First-principles data

Q: What does r2SCAN meta-GGA give for Bi replacing Cu (Bi(Cu)) (site 1 of 2) in beta-copper(II) orthovanadate (1 out of 6) (remark: not the ground state)?
A: The net spin moment of the cell is 4 μB and the largest spin moment on one atom is 0.611 μB.

Task: estimate the SevenNet-l3i5 (machine-learned potential) result for the (010) surface plane of monoclinic Al2Te3 (dialuminum tritelluride) in Cc (film 6.3 angstroms in thickness).
Answer: surface energy 0.21 J/m2

Task: estimate the r2SCAN meta-GGA result for a neutral Y-on-Ir antisite defect (YIr) in cubic MgYIr4 in F-43m (24-atom supercell, elemental reference states).
Answer: defect formation energy 1.15 eV

Q: What does rVV10 give for a sheet of orthorhombic ZrSnS3Se in Pmn2_1 (thickness of 3 layers) (remark: doubtful)?
A: The electron affinity is 6.28 eV.

Q: What does r2SCAN+D3(BJ)-ATM give for the (001) surface plane of tetragonal YCu4 in I4/mmm (film 6.7 angstroms in thickness)?
A: The work function is 3.51 eV.

Q: What does HISS+SOC give for triclinic Al3Ga5P4As4 in P-1?
A: The density of states within about 0.4 eV of the Fermi level is 0.246 states/eV per atom.

Task: estimate the SOGGA result for the (101) surface of Ru2CuAl3 in P4/mmm (11.4 Å film).
Answer: density of states within about 0.2 eV of the Fermi level 0.456 states/eV per atom

Q: What does r2SCAN meta-GGA give for K replacing Ca (K(Ca)) (site 1 of 2) in monoclinic Ca3V2O8 (tricalcium divanadate) in C2/m (16.7% K-doped)?
A: The theoretical widest gap near the Fermi level is 3.563 eV and the theoretical gap between filled and empty levels is 0.000 eV.
Experiment gives undoped Ca3V2O8 (R3c) an optical gap of 3.5 eV (fundamental absorption boundary, optical absorption).

Q: What does SG4 give for Ru3PtGeSi3 in P4mm (remark: doubtful: it includes the strain energy of another functional's geometry)?
A: The energy of formation is -0.54 eV/atom.

Task: estimate the DFT (PBEsol) result for triclinic Co4PdPt5Ni2 in P1.
Answer: energy of formation -0.02 eV/atom

Task: estimate the r2SCAN meta-GGA result for the (110) surface plane of tetragonal Ta5W4Pt in P4/mmm (film 6.9 angstroms in thickness).
Answer: mean distance to the nearest neighbour 2.716 Å, distance between the film's outermost nuclei 4.553 Å and shortest distance between two atoms 2.686 Å

Q: What does PBEsol+D3(BJ) give for the (010) surface plane of monoclinic CdGePAs in Cc (film 4.1 angstroms in thickness) (remark: doubtful: it includes the strain energy of another functional's geometry)?
A: The surface energy is 0.80 J/m2.

Task: estimate the r2SCAN meta-GGA result for Zr replacing Ti (ZrTi) in tetragonal TiNb2 in I4/mmm (1 out of 9).
Answer: density of states within about 0.4 eV of the Fermi level 1.496 states/eV per atom

Task: estimate the r2SCAN+D3(BJ) result for tetradymite-type Bi2Te2Se in R-3m.
Answer: lattice constant a 4.303 Å and lattice constant c 30.96 Å
Experimentally, it has a = 4.28, c = 29.86 Å (tetradymite type, hexagonal axes).

Q: What does HSE06 hybrid DFT give for trigonal Hf4Bi2SbP in P-3m1 (remark: doubtful: it includes the strain energy of another functional's geometry)?
A: The energy of formation is -0.64 eV/atom.

Q: What does DFT (PBEsol) give for the (110) surface plane of tetragonal Fe4IrAl5 in P4/mmm (film 4.1 angstroms in thickness) (remark: doubtful)?
A: The spin polarisation near the Fermi level is -45.05 %.

Q: What does r2SCAN+rVV10 give for Sn replacing Sb (SnSb) in rhombohedral SbSeCl in R-3m (1 out of 8) (remark: doubtful: the moment doesn't fit the electron count, so bands are partly filled on this k-mesh)?
A: The net spin moment of the cell is 0.778 μB and the largest spin moment on one atom is 0.181 μB.

Q: What does vdW-DF3-opt1 give for ZnTe (zinc telluride)?
A: The energy of formation is -0.43 eV/atom.
Experiment gives it a formation enthalpy of -117.57 kJ/mol.

Task: estimate the r2SCAN+D3(BJ)-ATM result for the (010) surface plane of monoclinic Y6GaTe5 in C2/m (film 6.4 angstroms in thickness).
Answer: surface energy 0.84 J/m2

Task: estimate the r2SCAN meta-GGA result for Cl substituting for O in Sr4IrO6 in R-3c (8.33% Cl).
Answer: lattice constant a 9.897 Å, lattice constant c 12.21 Å, mean distance from the doped site to its nearest neighbour 2.422 Å and change in volume per atom 4.839 %

Task: estimate the DFT (PBEsol) result for the (010) surface plane of monoclinic Sr3Ir2Ga4 in C2/m (film 8.9 angstroms in thickness).
Answer: work function 3.33 eV

Task: estimate the SCAN+rVV10 result for the (001) surface plane of monoclinic Ag2Cu3Al in P2/m (film 13.1 angstroms in thickness).
Answer: work function 4.83 eV

Task: estimate the MACE-MPA-0 (machine-learned potential) result for the (11-20) surface plane of rhombohedral Ba2CaBiO6 in R-3 (film 9.2 angstroms in thickness).
Answer: surface energy 0.71 J/m2

Q: What does DFT (PBEsol) give for a neutral Nb vacancy (VNb) in tetragonal TiNb2Sb in P4_2/mmc (32-atom supercell)?
A: The density of states within about 0.4 eV of the Fermi level is 1.038 states/eV per atom.

Q: What does PBEsol+D3(BJ) give for Bi substituting for S (site 1 of 2) in Cu2CdSiS3Te in Cm (1 in 12) (remark: doubtful: it includes the strain energy of another functional's geometry)?
A: The substitution energy is 2.76 eV.

Task: estimate the r2SCAN meta-GGA result for Hf replacing Zr (HfZr) in tetragonal ScZr2Al in P4/mmm (1 out of 16).
Answer: density of states within about 0.4 eV of the Fermi level 0.913 states/eV per atom

Task: estimate the mBEEF result for rhombohedral Hf2Zr5C7 in R-3m.
Answer: density of states within about 0.4 eV of the Fermi level 0.136 states/eV per atom

Q: What does BEEF-vdW give for the (110) surface plane of tetragonal AgCu3 in P4/mmm (film 5.7 angstroms in thickness) (remark: doubtful: it includes the strain energy of another functional's geometry)?
A: The surface energy is 1.11 J/m2.

Task: estimate the r2SCAN+SOC result for the (110) surface plane of tetragonal ScHf4Rh5 in P4/mmm (film 4.6 angstroms in thickness).
Answer: density of states within about 0.2 eV of the Fermi level 0.659 states/eV per atom

Q: What does r2SCAN meta-GGA give for the (010) surface of CsCNSe in Pnma (15.9 Å film)?
A: The mean distance to the nearest neighbour is 1.835 Å, the distance between the film's outermost nuclei is 13.01 Å and the shortest distance between two atoms is 1.181 Å.

Task: estimate the MS-PBEl result for a sheet of monoclinic Hf3PtS4Te4 in P2/m (thickness of 2 layers).
Answer: work function 4.80 eV

Q: What does HSE06 hybrid DFT give for a neutral O vacancy (site 2 of 3) in Sr3CaFe4O12 in P4/mmm (40-atom cell) (remark: doubtful)?
A: The net spin moment of the cell is 34 μB.